Computed values

compound; symmetry; case; theory; remark; result
Hf2ZrCN2; C2/m; C2/m-type ordering; r2SCAN; -; electronic DOS in a window of about ±0.4 eV centered on the Fermi energy 0.248 states/eV per atom
V2Mo2SSe7; P3m1; with the lattice vectors of Nb2Mo2SSe7; PBE; -; "electronic DOS in a window of about ±0.4 eV centered on the Fermi energy 0.272 states/eV per atom; degree of spin polarisation around EF -21.48 %; largest single-site spin moment (m_max) 0.908 μ_B"
Co3Au2Ag3Sn4; P2/m; -; r²SCAN+rVV10; -; "electronic DOS in a window of about ±0.4 eV centered on the Fermi energy 0.424 states/eV per atom; degree of spin polarisation around EF -22.67 %; largest single-site spin moment (m_max) 1.542 μ_B"
Li2Pd3SN8; R-3m; -; r2SCAN; -; electronic DOS in a window of about ±0.4 eV centered on the Fermi energy 0.567 states/eV per atom
Ta4AlC3; P63/mmc; +2.4% biaxial strain in the (0001) plane, other dimensions held; PBEsol; -; "electronic DOS in a window of about ±0.4 eV centered on the Fermi energy 0.302 states/eV per atom; E(ε) − E(0) 26.73 meV per atom; average in-plane stress (tensile positive) 13.52 GPa"
InLiO; P4/mmm; -; PBE; -; electronic DOS in a window of about ±0.4 eV centered on the Fermi energy 0.173 states/eV per atom
LuLaRu6Si4; P6/mmm; at 3 GPa; revTPSS; -; electronic DOS in a window of about ±0.4 eV centered on the Fermi energy 0.794 states/eV per atom
orthorhombic BiNiO3; Pnma; ε_biax = +2% in the (001) plane; PBE; -; electronic DOS in a window of about ±0.4 eV centered on the Fermi energy 0.474 states/eV per atom
PdNiAuZn; P42/mmc; -; PBE; doubtful: the cells may differ in a second way, such as a distortion that only some of them made, so their differences needn't come from the stated change; "electronic DOS in a window of about ±0.4 eV centered on the Fermi energy 0.756 states/eV per atom; E − E(F-43m ordering) -17.73 meV per atom"
Ta3AlC2 MAX phase; -; ε_biax = -0.75% in the (10-10) plane; optB88-vdW; -; electronic DOS in a window of about ±0.4 eV centered on the Fermi energy 0.200 states/eV per atom
IrCo; R-3m; ε_biax = -0.8% in the (0001) plane; WC; -; "electronic DOS in a window of about ±0.4 eV centered on the Fermi energy 1.272 states/eV per atom; largest single-site spin moment (m_max) 1.413 μ_B"
Hf3Ti5N8; P2/m; -; PBEsol; -; electronic DOS in a window of about ±0.4 eV centered on the Fermi energy 0.383 states/eV per atom